Simulation summary

Within DFT-r2SCAN, cubic C in Fd-3m (under (111)[1-10] shear, all other stress components relaxed) is found to have an effective elastic constant of the slowest sound wave at shear strain γ = 28% of 75.0 GPa.